DFT results

* Cd5 S5 Se1 Zn1 (P3m1): DFT (PBE) CBM effective mass 0.11 m_0
* Li3N (P6/mmm), -1% biaxial strain in the (0001) plane: r2SCAN meta-GGA E(ε) − E(0) 1.139 meV per atom, average in-plane normal stress (+ tensile, − compressive) -1.718 GPa
* Al1 Cu2 Ga1 O4 (P-3m1): BLYP bulk modulus 146 GPa
* Nb2 S3 Se5 W2 (P3m1): PBE+D3(BJ) cell volume per atom 19.5 Å3/atom
* C1 N1 Th1 (C2/m): SevenNet-l3i5 (machine-learned potential) cell volume per atom 17.0 Å3/atom
* KAlRu2O6 (Imm2), +0.5% biaxial strain in the (001) plane: r2SCAN+rVV10 (remark: doubtful: the average over energy may be far from the value at the Fermi level itself, and can even change the other way) DOS near EF (about ±0.2 eV) 0.590 states/eV per atom
* As1 C1 Nb2 (Pmc2₁), under 4.5 GPa pressure: DFT (PBEsol) cell volume per atom 15.1 Å3/atom
* FeGa3 (P42/mnm), +1.2% biaxial strain in the (001) plane: DFT (PBEsol) CBM effective mass 0.94 m_0
* Mo2CrN3 (Cmc21), -1.2% biaxial strain in the (001) plane: r2SCAN meta-GGA cell volume per atom 9.2 Å3/atom
* Co1 Fe2 Ni1 (Cmmm): TPSS magnetization M 1.83 μB per atom
* B2 PdZn (Pm-3m): DFT (PBEsol) DOS near EF (about ±0.2 eV) 0.421 states/eV per atom, average Fermi velocity 6.626 10⁵ m/s
* In1 N3 Sc1 Y1 (P3m1): PET-OMat-S (machine-learned potential) lowest ω_opt(Γ) (< 0 if imaginary) 99.20 cm^-1
* Au1 F4 Ga1 (Cmmm): DFT-LDA (remark: doubtful: the gap is so narrow that the bands may be inverted) CBM effective mass 0.60 m_0
* CoZn5O6 (P3m1), +1% biaxial strain in the (0001) plane: SevenNet-l3i5 (machine-learned potential) cell volume per atom 12.5 Å3/atom
* N3 Sc2 Y1 (Immm): WC ΔEf -1.95 eV atom⁻¹
* Al1 Ga3 N4 (Pm): DFT (PBE) ρ_calc 5.285 g/cc, average nearest-neighbour interatomic distance 1.934 Å, a-axis length 5.194 Å, b-axis length 3.195 Å, unit-cell edge length c 5.532 Å, cell angle beta (conventional cell) 90.04 °